[r2SCAN+rVV10] Al2Rb2Se3S [P1]: volume = 30.0 Å³ per atom
[PBE] Hf5C4S [P6_3/mmc]: volume = 13.6 Å³ per atom
[r2SCAN+rVV10] RbIrCl6 [R-3m]: volume = 26.0 Å³ per atom
[r2SCAN] TaPaCs2O6 [Fm-3m]: volume = 15.5 Å³ per atom
[r2SCAN] ZrYLiO4 [Cmc2_1]: volume = 11.8 Å³ per atom
[r2SCAN+rVV10] RuLi2H8 [I-42m]: volume = 7.9 Å³ per atom
[r2SCAN] A15 V3As [Pm-3n]: volume = 13.0 Å³ per atom
[r2SCAN+rVV10] NaOH·H2O [Pmm2]: volume = 8.6 Å³ per atom
[r2SCAN+rVV10] CsTc3Te3 [P63/m]: volume = 28.4 Å³ per atom
[r2SCAN] Th2ZrPt3Sn3 [P3m1]: volume = 24.6 Å³ per atom
[r2SCAN+rVV10] CsScTi2O6 [C2/m]: volume = 14.9 Å³ per atom
[r2SCAN+U] Mn2O5As [C2/c]: volume = 12.4 Å³ per atom
[PBEsol] RePb2O5 [C2/m]: volume = 15.8 Å³ per atom
[HSE06] Bi3MgCaLi5 [Cm]: volume = 24.6 Å³ per atom
[PBE] Al2Ti3B4N3 [P-3m1]: volume = 8.7 Å³ per atom
[r2SCAN] Sr2GeTcO6 [P2/c]: volume = 11.7 Å³ per atom